DFT results

formula; symmetry; method; result
Sr2Cu4AgAs3; P-4m2; r²SCAN; "field gradient Vzz (Sr) 1.80 ×10²¹ V/m²; field gradient's asymmetry (Sr) 0.11; quadrupole coupling size (Sr) 13.2 MHz; highest NQR line (Sr) 2.21 MHz; field gradient Vzz (Ag) 10.1 ×10²¹ V/m²; field gradient's asymmetry (Ag) 0.00"
CaCm(PO4)2; P-1; r²SCAN; "field gradient Vzz (Ca) 2.32 ×10²¹ V/m²; field gradient's asymmetry (Ca) 0.37; quadrupole coupling size (Ca) 2.29 MHz; highest NQR line (Ca) 0.484 MHz"
Ta3W; Pm-3n; r²SCAN; "field gradient Vzz (Ta) 23.6 ×10²¹ V/m²; field gradient's asymmetry (Ta) 0.00; quadrupole coupling size (Ta) 1807 MHz; highest NQR line (Ta) 387 MHz; field gradient Vzz (W) 0.00 ×10²¹ V/m²"
AgBiGe2Se6; C2/c; r2SCAN+rVV10; "field gradient Vzz (Ag) -14.5 ×10²¹ V/m²; field gradient's asymmetry (Ag) 0.31; field gradient Vzz (Bi) -5.06 ×10²¹ V/m²; field gradient's asymmetry (Bi) 0.29; quadrupole coupling size (Bi) 51.7 MHz; highest NQR line (Bi) 8.55 MHz"
CuAgAu; C2/m; r²SCAN; "field gradient Vzz (Cu) 0.75 ×10²¹ V/m²; field gradient's asymmetry (Cu) 0.48; quadrupole coupling size (Cu) 3.99 MHz; highest NQR line (Cu) 2.07 MHz; field gradient Vzz (Ag) 1.57 ×10²¹ V/m²; field gradient's asymmetry (Ag) 0.48"
PuAl2Si2; Imma; r²SCAN; "field gradient Vzz (Si) -2.02 ×10²¹ V/m²; field gradient's asymmetry (Si) 0.09"
SrMg2Cu; Cmcm; r²SCAN; "field gradient Vzz (Sr) 3.01 ×10²¹ V/m²; field gradient's asymmetry (Sr) 0.40; quadrupole coupling size (Sr) 22.2 MHz; highest NQR line (Sr) 3.65 MHz; field gradient Vzz (Mg) 0.89 ×10²¹ V/m²; field gradient's asymmetry (Mg) 0.85"
Ti6NbIn; Pm-3; r²SCAN; "field gradient Vzz (Ti) -2.70 ×10²¹ V/m²; field gradient's asymmetry (Ti) 0.96; quadrupole coupling size (Ti) 16.1 MHz; highest NQR line (Ti) 3.11 MHz; field gradient Vzz (Nb) -0.86 ×10²¹ V/m²; field gradient's asymmetry (Nb) 0.00"